NiZnK4Se4 in C2/m | GGA-PBEsol (remark: doubtful: the cell and its end members may not have kept one structure) | mixing energy relative to K2NiSe2 and K2ZnSe2 in the Immm structure: -0.897 meV/atom
Ga2AgAu2Sc in P-3m1 | r2SCAN meta-GGA | electronic DOS in a window of about ±0.2 eV centered on the Fermi energy: 0.462 states/eV per atom | ħω_p (directional average): 5.817 eV | intraband plasma energy for polarisation parallel to the basal plane: 5.663 eV | Drude ħω_p (c-axis component): 6.115 eV | ρ × λ (directional average): 10.64 10⁻¹⁶ Ω m² | bulk resistivity × MFP, basal plane: 10.82 10⁻¹⁶ Ω m²